Computed values

PBEsol gives the band of the antisymmetric Hf-O stretch of O bonded to two Hf (one mode per cell) at the reacting site before the step (O)2HfCl2* + H2O → (O)2HfCl(OH)* + HCl (earlier: HfCl4 binds at O-H and loses Cl as HCl, then the grafted group loses Cl as HCl to another O-H) on hydroxylated monoclinic HfO2(-111) with terminal and bridging OH densities of 2.3 and 2.3 nm⁻² respectively (cell covering 1.3 square nanometres) (remark: not checked against measurements; rough, from few k-points) an in-plane IR intensity per cell (x + y) of 410 km/mol.

r2SCAN+rVV10 gives the reaction Y-O-H* + SiH(NMe2)3 → Y-O-SiH(NMe2)2* + HNMe2 (next cycle's ligand exchange; following O-H* + YCp3 → O-Y(C5H5)2* + CpH and then O-Y(C5H5)2* + H2O → O-Y(C5H5)(OH)* + CpH and then O-Y(C5H5)(OH)* + H2O → O-Y(OH)2* + CpH; the grafted Y is bonded to three O and one OH of the surface) on SiO2(101) (α-cristobalite, 4.9 single silanols/nm²) (calculated in a cell of 1.63 square nanometers) (remark: this method missed its lab check on barriers; a barrierless path may exist; a higher saddle may lie on the way; a surface group had already gained or lost an atom, unlike in the equation; the reference surface relaxed to a lower form; the starting fragment isn't quite the equation's) a transition-state energy above the adsorbed reactants of 1.13 eV, a transition state energy ETS referenced to the non-interacting reactants of -0.08 eV, a back-reaction barrier from the surface-bound products of 1.12 eV and an overall ΔE‡ including the desorption step (greatest rise from any state to any that follows it) of 1.13 eV.